At the r2SCAN (VASP, on a learned potential's structure, coarse mesh) level, Ir Σ11(113) GB + 2 H_i (sites 1, 2) + P_Ir (tight site) shows a GB segregation energy E_seg per defect of -0.599 eV and a grain boundary energy per unit area of -1.71 J/m2. At the PET-MAD (a learned potential) level, a Σ19(116) grain boundary in Cu with S in hole 1 and its roomy atom taken out and its tight atom taken out shows a GB segregation energy E_seg per defect of -0.706 eV and an excess volume per unit area of 0.727 angstrom. According to a tunnelling model on HSE06 + SOC, S-doped a-Ti0.50Si0.50/Si contact sample 13 (dopant on Si site 2, layer 1, coordination: 2 Ti + 3 Si) has a log10 of the specific contact resistivity in Ω·cm² of -9.28. At the PET-MAD (a learned potential) level, a Σ27(115) CSL boundary in Cu (form II) shows a grain boundary energy per unit area of 0.8 J/m2 and an excess volume per unit area of 0.329 angstrom.